Simulation summary

YAs/Si(100) Schottky contact / r²SCAN / energy per unit interface area: 1.23 J m⁻²
IrSn/AlGaN2(0001) Schottky contact / r²SCAN / energy per unit interface area: 1.56 J m⁻²
BiOBr monolayer/Ir(111) interface / r²SCAN+rVV10 with HSE06 band edges (remark: this method failed a lab check: a barrier's change between two contacts, against spectra) / hole Schottky barrier: 3.065 eV
InSe on WTeSe / HSE06 with r²SCAN's spin-orbit shift / calculated band gap E_g of WTeSe: 1.493 eV / calculated band gap E_g of InSe: 2.388 eV
tetragonal CdGeAs2(100)/chalcopyrite MgGeAs2(100) heterojunction, coincidence cell 2 / HSE (remark: not checked against measurements) / VBO (CdGeAs2 relative to MgGeAs2): 0.38 eV / CBO (CdGeAs2 relative to MgGeAs2): -0.69 eV
F as an interstitial at the interface of NiSi2(001) on Si(001), 1.69×10¹⁴ per cm² / r²SCAN (remark: another sort of site lies lower; an idealized interface; this method failed its lab check) / electron injection barrier at the contact: 0.40 eV / SBH for holes: 0.38 eV
ErAu on Ge(001) / r²SCAN with HSE06 band edges (remark: this method failed its lab check; 4f levels left out) / electron Schottky barrier: 0.41 eV / hole Schottky barrier: 0.24 eV
hexagonal Tc(10-11)/β-BaCu4S3(010) / r²SCAN+rVV10 with HSE06 band edges (remark: this method failed a lab check: a barrier's change between two metals on one substrate) / electron Schottky barrier: 0.12 eV / hole Schottky barrier: 0.75 eV